Calculated properties

compound	symmetry	functional	result
Li2MgPbGe2	R3m	r2SCAN meta-GGA	N(E) within ~0.2 eV of E_F 0.181 states/eV per atom
Ga₄Al₂P₅Sb	Pm	PET-MAD-S 1.6 (machine-learned potential)	volume per atom 21.7 Å³ per atom